Task: estimate the PBEsol result for NiRh5 [P-6m2] (remark: without LO-TO splitting).
Answer: maximum zone-center phonon frequency (no LO-TO splitting) 269 cm⁻¹

Q: What does PBEsol give for ScIr2Al3 [P6/mmm] (fixed YIr2Al3 cell)?
A: The ρ(300 K) is 31 μΩ cm.